First-principles data

Sr2Zn3O5 [Immm]
functional: HSE
volume: 13.0 Å³ per atom

Sr$_{2}$CaGe$_{2}$N$_{2}$ [P2$_{1}$/m]
functional: linear response in r²SCAN
electron-phonon coupling λ: 0.18

Nb$_{2}$As$_{4}$O$_{11}$ [P$\bar{1}$]
functional: r²SCAN
shear modulus: 27 GPa
Young's modulus: 62 GPa

Tb$_{2}$NiSi$_{3}$ [P6/mmm], (10$\bar{1}$1) face, non-spin-polarized
functional: r²SCAN
surface energy: 1.63 J/m²